Computed values

We ran harmonic transition-state theory on rev-vdW-DF2 on the reaction AlClI* → AlI* + Cl* on Al/Co-terminated CoAl(110) (remark: this method missed its lab check on barriers; a bond is so stretched that an adsorbate may be little more than its pieces; the barrier may be far too high, as the path may not begin at the reactant's lowest pose) and found that its log10 of the forward rate constant in s⁻¹ at 200 °C is 1.9, its log10 of the forward rate constant in s⁻¹ at 300 °C is 3.7 and its log10 of the forward rate constant in s⁻¹ at 400 °C is 5.0.

We ran harmonic transition-state theory on r2SCAN+rVV10//rev-vdW-DF2 on Rh(CH₂CHCHCH₂)* → Rh* + CH₂CHCHCH₂* on the Rh(211) surface (remark: the same calculation in rev-vdW-DF2 missed its lab check on barriers; the saddle is mainly another motion than the bond's breaking; the slab's lower magnetic state isn't used) and found that its log10 of the forward rate constant in s⁻¹ at 200 °C is 9.5, its log10 of the forward rate constant in s⁻¹ at 300 °C is 10.0, its log10 of the forward rate constant in s⁻¹ at 400 °C is 10.4 and its log10 of the site-normalized backward rate constant in s⁻¹ at unit coverages, 300 °C is 8.6.

We ran harmonic transition-state theory on rev-vdW-DF2 on Ti(CH₃)₂* dissociation to Ti(CH₃)* + CH₃* on Al₃Ti(110)-Al (remark: this method missed its lab check on barriers) and found that its log10 of the forward rate constant in s⁻¹ at 200 °C is 2.2, its log10 of the forward rate constant in s⁻¹ at 300 °C is 4.2, its log10 of the forward rate constant in s⁻¹ at 400 °C is 5.5 and its log10 of the site-normalized backward rate constant in s⁻¹ at unit coverages, 300 °C is 9.0.

We ran harmonic transition-state theory on r2SCAN+rVV10//rev-vdW-DF2 on the reaction C6H6* → CHCHCHCHCHCH* on Co(0001) (remark: the same calculation in rev-vdW-DF2 missed its lab check on barriers) and found that its log10 of the forward rate constant in s⁻¹ at 200 °C is 2.2, its log10 of the forward rate constant in s⁻¹ at 300 °C is 4.0, its log10 of the forward rate constant in s⁻¹ at 400 °C is 5.2, its log10(k_−1/s⁻¹), reverse step, T = 300 °C is 10.1 and its log10 of the reaction probability per gas-surface collision at 300 °C is 0.0.

When CH₃C(O)NCH* + O* -> CH₃C(O)NC* + OH* on Cu (111) is calculated with harmonic transition-state theory on r2SCAN+rVV10//rev-vdW-DF2 (remark: the same calculation in rev-vdW-DF2 missed its lab check on barriers), the log10 of the site-normalized forward rate constant in s⁻¹ at unit coverages, 200 °C is 4.8, the log10 of the site-normalized forward rate constant in s⁻¹ at unit coverages, 300 °C is 6.4, the log10 of the site-normalized forward rate constant in s⁻¹ at unit coverages, 400 °C is 7.6 and the log10 of the site-normalized backward rate constant in s⁻¹ at unit coverages, 300 °C is 1.1.

When CH₃CCHC(CH₂)O* → CH₃CCHCCH₂* + O* on the Al-terminated θ-CuAl₂(001) surface is calculated with harmonic transition-state theory on optB88-vdW//rev-vdW-DF2 (remark: the same calculation in rev-vdW-DF2 missed its lab check on barriers), the log10 of the forward rate constant in s⁻¹ at 200 °C is 5.4, the log10 of the forward rate constant in s⁻¹ at 300 °C is 6.9, the log10 of the forward rate constant in s⁻¹ at 400 °C is 8.0 and the log10 of the site-normalized backward rate constant in s⁻¹ at unit coverages, 300 °C is -6.4.

When the reaction CH3CCH* → CH3CC* + H* on Al/Sc-terminated Al3Sc(111) is calculated with harmonic transition-state theory on optB88-vdW//rev-vdW-DF2 (remark: the same calculation in rev-vdW-DF2 missed its lab check on barriers), the log10 of the forward rate constant in s⁻¹ at 200 °C is -0.3, the log10 of the forward rate constant in s⁻¹ at 300 °C is 2.1, the log10 of the forward rate constant in s⁻¹ at 400 °C is 3.8, the log10 of the site-normalized backward rate constant in s⁻¹ at unit coverages, 300 °C is 3.9 and the log10 of the reaction probability per gas-surface collision at 300 °C is 0.0.

When the MoCl₂(a) + H(a) → MoCl(a) + HCl(a) reaction on the Si-terminated (101̄1) slab of hexagonal MoSi₂ is calculated with harmonic transition-state theory on RPBE//rev-vdW-DF2 (remark: a bond is so stretched that an adsorbate may be little more than its pieces; the saddle is only one stage's, and another may be higher; the path may not begin at the reactant's pose; DFT didn't follow the whole path), the log10 of the site-normalized forward rate constant in s⁻¹ at unit coverages, 200 °C is 0.7, the log10 of the site-normalized forward rate constant in s⁻¹ at unit coverages, 300 °C is 2.9 and the log10 of the site-normalized forward rate constant in s⁻¹ at unit coverages, 400 °C is 4.4.

We ran harmonic transition-state theory on r2SCAN+rVV10//rev-vdW-DF2 on the reaction CHNH* → CNH* + H* on Co/Si-terminated CoSi2(110) (remark: the same calculation in rev-vdW-DF2 missed its lab check on barriers) and found that its log10 of the forward rate constant in s⁻¹ at 200 °C is 0.9, its log10 of the forward rate constant in s⁻¹ at 300 °C is 3.0, its log10 of the forward rate constant in s⁻¹ at 400 °C is 4.5 and its log10 of the site-normalized backward rate constant in s⁻¹ at unit coverages, 300 °C is 6.6.

When the reaction Me-amd* → CH3NC(CH3)NCH2* + H* on Ni(111) (Me-amd: N,N'-dimethylacetamidinate) is calculated with harmonic transition-state theory on optB88-vdW//rev-vdW-DF2 (remark: the same calculation in rev-vdW-DF2 missed its lab check on barriers), the log10 of the forward rate constant in s⁻¹ at 200 °C is 7.6, the log10 of the forward rate constant in s⁻¹ at 300 °C is 8.6, the log10 of the forward rate constant in s⁻¹ at 400 °C is 9.3 and the log10 of the site-normalized backward rate constant in s⁻¹ at unit coverages, 300 °C is 6.6.

When the bond scission of adsorbed Ti(C₆H₆)₂ that gives Ti(C₆H₆)* and C₆H₆* on Si-terminated C54-type TiSi₂(111) is calculated with harmonic transition-state theory on rev-vdW-DF2 (remark: this method missed its lab check on barriers; the saddle is mainly another motion than the bond's breaking), the log10 of the forward rate constant in s⁻¹ at 200 °C is 4.8, the log10 of the forward rate constant in s⁻¹ at 300 °C is 6.3, the log10 of the forward rate constant in s⁻¹ at 400 °C is 7.4, the log10 of the site-normalized backward rate constant in s⁻¹ at unit coverages, 300 °C is -7.8 and the log10 of the reaction probability per gas-surface collision at 300 °C is -2.5.

We ran harmonic transition-state theory on RPBE//rev-vdW-DF2 on CH₂NH₂(ads) → CH₂(ads) + NH₂(ads) on Ir(111) and found that its log10 of the forward rate constant in s⁻¹ at 200 °C is -4.7, its log10 of the forward rate constant in s⁻¹ at 300 °C is -1.4, its log10 of the forward rate constant in s⁻¹ at 400 °C is 0.9 and its log10 of the site-normalized backward rate constant in s⁻¹ at unit coverages, 300 °C is 0.8.

When Si₂H₆(ads) → 2 SiH₃(ads) on Mo(110) with 10.7 preadsorbed Si atoms per nm² (in-plane cell area 1.12 nm²) is calculated with harmonic transition-state theory on r2SCAN+rVV10//rev-vdW-DF2 (remark: the same calculation in rev-vdW-DF2 missed its lab check on clean surfaces' barriers), the log10 of the forward rate constant in s⁻¹ at 200 °C is 4.9, the log10 of the forward rate constant in s⁻¹ at 300 °C is 6.1, the log10 of the forward rate constant in s⁻¹ at 400 °C is 6.9, the log10 of the site-normalized backward rate constant in s⁻¹ at unit coverages, 300 °C is -6.7 and the log10 of the reaction probability per gas-surface collision at 300 °C is -5.8.

We ran harmonic transition-state theory on RPBE//rev-vdW-DF2 on the reaction HCOOH* → CHOH* + O* on Ru(0001) precovered with 1.3 (EtCp) per nm² (1.59 nm² cell) and found that its log10 of the forward rate constant in s⁻¹ at 200 °C is 2.5, its log10 of the forward rate constant in s⁻¹ at 300 °C is 4.2 and its log10 of the forward rate constant in s⁻¹ at 400 °C is 5.4.

We ran harmonic transition-state theory on optB88-vdW//rev-vdW-DF2 on the reaction RuCl₂(CO)₃* + AlCl₂* → RuCl(CO)₃* + AlCl₃* on the Al-terminated RuAl(100) surface (remark: the same calculation in rev-vdW-DF2 missed its lab check on barriers; no saddle, as the path falls straight to the products) and found that its log10 of the site-normalized forward rate constant in s⁻¹ at unit coverages, 200 °C is 11.7, its log10 of the site-normalized forward rate constant in s⁻¹ at unit coverages, 300 °C is 11.8, its log10 of the site-normalized forward rate constant in s⁻¹ at unit coverages, 400 °C is 11.9 and its log10 of the site-normalized backward rate constant in s⁻¹ at unit coverages, 300 °C is 3.2.

When SiCl₃I* → SiCl₂I* + Cl* on Co/Si-terminated CoSi(100) is calculated with harmonic transition-state theory on r2SCAN+rVV10//rev-vdW-DF2 (remark: the same calculation in rev-vdW-DF2 missed its lab check on barriers; DFT didn't follow the whole path; the slab's lower magnetic state isn't used), the log10 of the forward rate constant in s⁻¹ at 200 °C is 9.8, the log10 of the forward rate constant in s⁻¹ at 300 °C is 10.2, the log10 of the forward rate constant in s⁻¹ at 400 °C is 10.6, the log10 of the site-normalized backward rate constant in s⁻¹ at unit coverages, 300 °C is -2.4 and the log10 of the reaction probability per gas-surface collision at 300 °C is 0.0.